Calculations on the gas-phase protolysis TaH2I3 + H2 → TaH3I2 + HI with CCSD(T)//ωB97X-D3(BJ) (remark: the same calculation in ωB97M-V missed its lab check on activation energies; the saddle lies below the separated products; its basis overbinds saddles with such heavy atoms, so the barrier is probably too low) yield an enthalpic barrier at 298 K from infinitely separated reactants along the singlet reaction path of 132.5 kJ/mol. With r2SCAN+rVV10//rev-vdW-DF2, we obtain for the reaction Rh(C2H4)2(acac)* → Rh(C2H4)2* + acac* on Rh(211) precovered with 5.6 Al per nm² (1.78 nm² cell, acac: acetylacetonate) (remark: the same calculation in rev-vdW-DF2 missed its lab check on clean surfaces' barriers; it may split as it lands; the slab's lower magnetic state isn't used) a transition-state energy relative to the adsorbed reactant of 0.20 eV. With PBE0-D3(BJ)//ωB97X-D3(BJ), we obtain for the gas-phase protolysis Rh(EtCp)(chd) + N2H4 → Rh(NH2NH)(chd) + EtCpH (EtCpH: 1-ethylcyclopentadiene, chd: 1,3-cyclohexadiene) (remark: the same calculation in ωB97M-V missed its lab check on transition metals' reaction enthalpies) a ΔH of reaction at 298 K of 146.6 kJ/mol. With r2SCAN+rVV10, we obtain for polar orthorhombic (Pca21) Hf0.5Zr0.5O2 with La on 3.12% of the cation sites and P on 3.12% of the cation sites (stress-free, one quasi-random Hf15Zr15LaPO64 cell) a density of 8.003 g cm⁻³ and an effective polar optical phonon frequency of 297 cm-1. Calculations on the recoil ejection of F from the surface of non-crystalline InGaZnO4 with OH, rearranged, then with added HF at an areal density of 5.2 nm⁻² (T = 0 K, cell area A = 1.16 nm², E_recoil = 6.383 eV, outward and ⊥ surface, F bound to 1 surface Zn, height −0.69 Å relative to the topmost atom, single trajectory) with r2SCAN molecular dynamics (remark: the fragment may still share charge with the slab where its flight was stopped; a learned potential made the glass) yield a potential energy change at 6.78 fs of 0.44 eV, a potential energy change at 13.95 fs of 0.97 eV, a potential energy change at 20.32 fs of 1.51 eV, a potential energy change at 28.45 fs of 2.17 eV, a potential energy change at 37.25 fs of 2.77 eV and a potential energy change at 46.25 fs of 3.23 eV. Calculations on F diffusion along the Σ11 (113)[1-10] symmetric tilt grain boundary in bcc Mo with PBEsol (remark: the same calculation in r2SCAN missed its lab check) yield an energy barrier for interstitial fluorine migration parallel to [1-10] of 0.38 eV and an energy barrier for interstitial fluorine migration parallel to [33-2] of 2.48 eV. Calculations on a surface W atom (bonded to 2 O and 10 W, and to Cl of the adsorbate; 1.1 Å below the adsorbate-free surface's top heavy atom; one of 2 alike) beside the adsorbed product of the step TiCl4 → TiCl3* + Cl* on W(110)-(2×1) with 0.5 ML of O in threefold hollow sites (areal coverage of 0.88 per square nanometer) with r2SCAN+rVV10 (remark: the product may have lower forms) yield a min. W-O bond distance of 1.99 Å, a longest W–O bond length of 2.12 Å, a smallest bonded W–W distance of 2.61 Å, a maximum bond distance r_max(W–W) of 3.19 Å and a length of the W-Cl bond to the adsorbed species of 2.77 Å. Calculations on O interstitial near the amorphous La2O3/amorphous SiO2 interface (distance to interface 1 = 5.3 Å, in a-La2O3, local coordination 3 La + 1 O at q = +2, 4 La at q = -2) with HISS (remark: one site in one model; the same calculation in HSE06 missed its lab check) yield an effective U for charge state +1 of -1.32 eV. Calculations on H_i in Ge-I (at the measured lattice, charge 0, spin 1/2, about D3d symmetry, nucleus: Ge with 4 Ge at 2.45 Å, 9.24 Å from the atom with the most spin, mean of 6 alike) with r2SCAN on HSE06 geometries (remark: this charge is never the stable one; probably depends on the cell's size; the isotropic part lacks core polarization) yield an isotropic component of the germanium-73 hyperfine tensor of -4.64 MHz and a ⁷³Ge anisotropic hf coupling A_aniso (A∥ = A_iso + 2A_aniso) of -0.03 MHz. Calculations on the F_O–Mg_Hf complex in polar orthorhombic HfO2 (Pca2_1, orthorhombic) (charge 0, spin 1/2, on the O site with 3 Hf at a mean 2.10 Å, about C1 symmetry, nucleus: Hf with 7 O at 2.02 to 2.24 Å, 2.24 Å from the atom with the most spin) with DD-PBE0 on HSE06 geometries (remark: this charge is never the stable one; the electron may be partly the host's own) yield a spin-up minus spin-down electron count in the atom's Voronoi cell of -0.010 electrons. With r2SCAN+rVV10, we obtain for the reaction Al-O + NH3 → Al-NH2 + H-O of one molecule with one Al-O bond in Al3O3N in non-crystalline form (at one 1.77 Å bond picked as typical, with the attacked Al bonded to 3 O and 1 N, and the leaving O to 3 Al at angles of 112° and 114° to the bond, with the molecule beside it, before it reacts) (remark: a learned potential made the glass; other bonds change too) a net atomic charge on the attacked Al (Bader) of 2.46 e, a Bader charge q(O) of the leaving atom of -1.68 e, a Bader charge of the nitrogen from the molecule of -1.44 e and a q_Bader(transferred H) of 0.52 e. With r2SCAN+rVV10, we obtain for one NO molecule in amorphous SiO2 of low density (at one cell's lowest site, centred 3.17 Å from the nearest atom of the undisturbed glass, closest contact N to O 2.97 Å) (remark: not checked against measurements; the glass is a bond-switching model; the search can miss sites where the gas takes an electron or reacts) a ΔE_sol (free gas → dissolved state, negative if exothermic) of -0.29 eV and a zero-point energy (ZPE) contribution to the energy of solution of 0.02 eV. With optB88-vdW//rev-vdW-DF2, we obtain for the reaction Cu(hfac)2(g) + 4 Al(CH3)3(g) → CuAl2(s) + 2 Al(hfac)(CH3)2(g) + 8/3 CH3CCH(g) + 20/3 H2(g) (hfac: hexafluoroacetylacetonate) (remark: this method missed its lab check, putting depositions too far uphill) a ZPE-uncorrected reaction energy (electronic energies only) of 2.31 eV, a reaction free energy at 200 °C with each gas at 1 bar of -1.77 eV, a reaction free energy at 300 °C with each gas at 1 bar of -2.41 eV and a reaction free energy at 400 °C with each gas at 1 bar of -3.06 eV. With rev-vdW-DF2 with HSE06 band edges, we obtain for Te_Sb in Al4Sb3As (P-43m, cubic) (chemically ordered alloy, elemental reservoirs (Δμi = 0 for all species)) (remark: not checked against measurements) a formation energy with the Fermi level at midgap of -0.26 eV and a favoured charge state with the Fermi energy at the middle of the band gap of 1 e. Calculations on the Sc_Hf–Ti_Hf complex in HfZrO4 (Pc, monoclinic) (polar orthorhombic phase, Hf and Zr in alternate (001) planes, charge 0, spin 1/2, about C1 symmetry, nucleus: O with 1 Sc at 2.16 Å, 1 Ti at 2.16 Å, 1 Zr at 2.28 Å and 2 O at 2.40 to 2.48 Å, with the most spin) with PBEsol on HSE06 geometries (remark: a lower, rearranged state exists) yield an a_iso(¹⁷O) of -26.0 MHz, an electron–nuclear dipolar coupling constant T for ¹⁷O (A∥ = A_iso + 2T) of -86.2 MHz, a ¹⁷O nuclear quadrupole coupling e²Qq/h of -8.58 MHz and a spin-up minus spin-down electron count in the atom's Voronoi cell of 0.583 electrons. With r2SCAN+rVV10//rev-vdW-DF2, we obtain for the reaction Ru(cymene)(tmm)* → Ru(CH2C(CH)CH2)(cymene)* + H* on Ru(0001) precovered with 5.0 O per nm² (1.59 nm² cell, cymene: p-cymene, tmm: trimethylenemethane) (remark: the same calculation in rev-vdW-DF2 missed its lab check on clean surfaces' barriers; the barrier may be too low, as DFT didn't follow the whole path) a transition-state energy relative to the adsorbed reactant of 0.58 eV.